Simulation summary

Task: estimate the r2SCAN+rVV10 result for the reaction Mg-O + HF → Mg-F + H-O of one molecule with one Mg-O bond in MgAl₂O₄ with an amorphous structure (at one 1.96 Å bond picked for a low transition state, with the attacked Mg bonded to 5 O, and the leaving O to 2 Al and 1 Mg at angles of 109° and 133° to the bond, at the transition state) (remark: a learned potential made the glass; other bonds change too; the attacked bond doesn't fully break).
Answer: net Bader charge of the magnesium atom under attack 1.70 e, leaving O Bader charge -1.60 e, atoms-in-molecules (AIM) net charge of the molecule's fluorine -0.83 e and Bader charge on the transferred H atom 0.70 e